Simulation summary

TiPtAg in I4mm, lattice parameters set to TiNiAg values
functional: SCAN+rVV10
density of states within about 0.2 eV of the Fermi level: 0.395 states/eV per atom
mean Fermi velocity: 4.358 10⁵ m/s

Nb4Ru in I4/m
functional: WC
density of states within about 0.2 eV of the Fermi level: 0.682 states/eV per atom

Zr2NbC in P-6m2
functional: BEEF-vdW
density of states within about 0.2 eV of the Fermi level: 1.029 states/eV per atom

Sr3ZnO in Pm-3m
functional: LDA
density of states within about 0.2 eV of the Fermi level: 0.956 states/eV per atom

MgScIrPt in F-43m
functional: LDA
remark: doubtful
density of states within about 0.2 eV of the Fermi level: 0.316 states/eV per atom

Mg4Pd3In in P4/mmm
functional: HSE06
density of states within about 0.2 eV of the Fermi level: 0.254 states/eV per atom

TiMoN in P4/nmm
functional: r2SCAN+SOC
density of states within about 0.2 eV of the Fermi level: 0.556 states/eV per atom

LaOs2Si2 in I4/mmm
functional: HSE06
density of states within about 0.2 eV of the Fermi level: 0.328 states/eV per atom

TiCoSi in P4/nmm
functional: LDA
density of states within about 0.2 eV of the Fermi level: 0.814 states/eV per atom
shear modulus (Hill average): 100.2 GPa
Young's modulus (Hill average): 256.6 GPa
elastic constant C11: 287.0 GPa
elastic constant C12: 166.4 GPa
elastic constant C13: 117.8 GPa

A15 Ta3Au
functional: PBEsol
density of states within about 0.2 eV of the Fermi level: 1.402 states/eV per atom
shear modulus (Hill average): 75.44 GPa
Young's modulus (Hill average): 203.2 GPa
elastic constant C11: 423.6 GPa
elastic constant C12: 119.5 GPa
elastic constant C44: 45.24 GPa

Ag5Y in P4/mmm
functional: r2SCAN
density of states within about 0.2 eV of the Fermi level: 0.359 states/eV per atom
Drude plasma energy (mean over directions): 5.807 eV
Drude plasma energy (in the basal plane): 5.480 eV
Drude plasma energy (along c): 6.411 eV
resistivity times mean free path, ρλ (mean over directions): 12.69 10⁻¹⁶ Ω m²
resistivity times mean free path, ρλ (in the basal plane): 14.33 10⁻¹⁶ Ω m²

NiCu2Si in I4/mmm
functional: PBEsol
density of states within about 0.2 eV of the Fermi level: 0.357 states/eV per atom
mean Fermi velocity: 6.404 10⁵ m/s
shear modulus (Hill average): 56.43 GPa
Young's modulus (Hill average): 154.2 GPa
elastic constant C11: 235.9 GPa
elastic constant C12: 214.8 GPa

Ni2AuIn in P4/mmm, lattice parameters set to Pd2AuIn values
functional: LDA
density of states within about 0.2 eV of the Fermi level: 0.405 states/eV per atom
largest spin moment on one atom: 0.000 μB

PdSe in P42/mmc, at 6 GPa
functional: PBEsol
density of states within about 0.2 eV of the Fermi level: 0.284 states/eV per atom
mean Fermi velocity: 2.957 10⁵ m/s
Drude plasma energy (mean over directions): 1.852 eV
Drude plasma energy (in the basal plane): 1.611 eV
Drude plasma energy (along c): 2.258 eV
resistivity times mean free path, ρλ (mean over directions): 51.67 10⁻¹⁶ Ω m²

HfTaC2 in Pmmn
functional: r2SCAN
density of states within about 0.2 eV of the Fermi level: 0.252 states/eV per atom

calcium magnesium silicide in P6_3mc
functional: LDA
density of states within about 0.2 eV of the Fermi level: 0.110 states/eV per atom

trititanium aluminide in Pmmn
functional: PBEsol+SOC
density of states within about 0.2 eV of the Fermi level: 0.988 states/eV per atom

TiN in P-6m2, on the lattice of MoN
functional: OFR2
density of states within about 0.2 eV of the Fermi level: 0.395 states/eV per atom
mean Fermi velocity: 3.013 10⁵ m/s
spin polarisation near the Fermi level: 29.52 %
largest spin moment on one atom: 0.632 μB

LiS8 in P-1, at 1.5 GPa
functional: SCAN+rVV10
density of states within about 0.2 eV of the Fermi level: 0.249 states/eV per atom

AuGeP2 in I-42d
functional: r2SCAN
density of states within about 0.2 eV of the Fermi level: 0.480 states/eV per atom

LuTa2Ru3 in P4/mmm
functional: PBEsol
density of states within about 0.2 eV of the Fermi level: 0.764 states/eV per atom
shear modulus (Hill average): 72.13 GPa
Young's modulus (Hill average): 193.9 GPa
elastic constant C11: 306.5 GPa
elastic constant C12: 174.9 GPa
elastic constant C13: 166.1 GPa

Ti2MoNbC4 in P4mm
functional: r2SCAN+SOC
density of states within about 0.2 eV of the Fermi level: 0.346 states/eV per atom

ScPdGaAl4 in P4/mmm
functional: r2SCAN
density of states within about 0.2 eV of the Fermi level: 0.282 states/eV per atom

LaIr5Al2 in I4/mmm
functional: SG4
density of states within about 0.2 eV of the Fermi level: 0.512 states/eV per atom
shear modulus (Hill average): 115.4 GPa
Young's modulus (Hill average): 295.1 GPa
elastic constant C11: 360.4 GPa
elastic constant C12: 145.3 GPa
elastic constant C13: 161.0 GPa

ZrSnSe2Te2 in P3m1
functional: rSCAN
density of states within about 0.2 eV of the Fermi level: 0.148 states/eV per atom

MnFe2Al3 in P4/mmm, at 4 GPa
functional: HSE06
density of states within about 0.2 eV of the Fermi level: 0.347 states/eV per atom
spin polarisation near the Fermi level: -31.46 %

MgAu5As in P4/mmm, lattice parameters set to MgPt5As values
functional: PBEsol+SOC
remark: doubtful
density of states within about 0.2 eV of the Fermi level: 0.264 states/eV per atom

Sc3GaN in P6_3/mmc
functional: HSE12s
density of states within about 0.2 eV of the Fermi level: 0.707 states/eV per atom

LiZr3 in P6_3/mmc
functional: LDA
remark: doubtful: the average over energy may be far from the value at the Fermi level itself, and can even change the other way
density of states within about 0.2 eV of the Fermi level: 1.347 states/eV per atom

ZrZnSn in P6_3/mmc
functional: LAK
density of states within about 0.2 eV of the Fermi level: 0.689 states/eV per atom

Cu3Au-type Ni3Sn
functional: AM05
density of states within about 0.2 eV of the Fermi level: 0.697 states/eV per atom
mean Fermi velocity: 1.517 10⁵ m/s

L21 YAu2In
functional: HSE06
density of states within about 0.2 eV of the Fermi level: 0.342 states/eV per atom
mean Fermi velocity: 9.610 10⁵ m/s